DFT results

Formula, Space group, Case, Functional, Remark, Computed band gap Eg [eV], experiment
Li2MgNi3H9, "P-3m1, no. 164", -, HSEsol, -, 0.0, -
(11-20) Pb4CdSTe4 surface, "R-3m, no. 166", 6.6 Å slab, HSE06, -, 0.7, -
PtAu4Ag4, I4/mmm, "(001) surface, 8.2 Å film", HSE06, -, 0.0, -
V2FePt3, -, "slab model of the (010) surface, ~11 Å thick ({110} of the parent tetragonal lattice)", PBEsol, not the ground state; doubtful, 0.0, -
SrPdAs, "P63/mmc, no. 194", -, PBEsol, -, 0.0, -
SrSiS3, "Pm-3m, no. 221", -, LDA, -, 0.0, -
VMo6, "R-3m, no. 166", -, HSE06, -, 0.0, -
(100) HfSnSe2Te2 surface, "C2/m, no. 12", 12.5 Å slab, HSE06, -, 0.0, -
LaPt, -, "slab model of the (110) surface, ca. 13 Å thick, outermost lanthanum exchanged for gadolinium", PBEsol, -, 0.0, -
Sr2Pt3Zn6, -, "slab model of the (10-10) surface, thickness: approx. 13 Å, indexing: ordered cell, substitution: Pd for outermost Pt", r2SCAN, -, 0.0, -
(001) TaSn surface, "P213, no. 198", 13.5 Å slab, r2SCAN+SOC, -, 0.0, -
TiNbMnRu, P4mm, -, HSE06, -, 0.0, -
(110) MnAgZn surface, "P4/nmm, no. 129", 7.9 Å slab, optPBE-vdW, -, 0.0, -
Y3CuAl3Ge2, "P-62m, no. 189", -, HSE06, -, 0.0, -
KAgC2, P4/mmm, "(110) surface, 12.0 Å film", r2SCAN, -, 2.7, -
WIrRh, -, "slab model of the (010) surface, slab thickness of about 9 Å, surface indexed in the ordered cell", HSE06, -, 0.0, -
(001) LiVSi2O6 pyroxene surface, -, 9.9 Å slab, PBEsol+DMFT, -, 1.4, -
(10-10) ScAl5N6 surface, "P31m, no. 157", 9.6 Å slab, HISS, -, 4.9, -
MgHf2O5, Cmcm, -, HSE06@PBE, -, 6.5, -
(010) In4GaP4Sb surface, "Imm2, no. 44", 4.2 Å slab, HSE06, -, 1.2, -
CuTlTe2, "Fdd2, no. 43", -, CAM-B3LYP, "doubtful: the run may have ended in a false, metastable or unconverged electronic or spin state", 0.7, CuTlTe2 (phase not stated): band gap 0.9 eV
(100) VFePtPd surface, "I-4m2, no. 119", 3.8 Å slab, HSE12s, -, 0.0, -
(100) Ag7Cu2 surface, "P-1, no. 2", 9.3 Å slab, PBEsol, -, 0.0, -
Sc2PTe2, "R-3m, no. 166", "2D sheet, layer count 1", HSE06+D3(BJ), -, 0.0, -
(11-20) Ga2BP3 surface, "P3m1, no. 156", 7.3 Å slab, r2SCAN+D3(BJ)-ATM, -, 1.2, -
La2Se3S, Imm2, -, GW (G0W0 from HSE06), -, 2.3, -
LaYCu2S2Te2, "Pc, no. 7", -, DD-r2SCANH, -, 1.2, -
Pt2Au, "P-3m1, no. 164", -, SG4, -, 0.0, -
BaSrCdHg3, "R3m, no. 160", -, r2SCAN, -, 0.0, -
Ru2CoNiAl4, I4/mmm, -, rev-vdW-DF2, -, 0.0, -
LaFe2PN, "Cmcm, no. 63", -, N12-SX, -, 0.0, -
(110) Ta3Ag2 surface, "I4/mmm, no. 139", 4.7 Å slab, HSE06, -, 0.0, -